* trigonal CsGeO6Br (space group P312): PBEsol (remark: doubtful: two programs disagree under PBEsol) me* 0.70 m0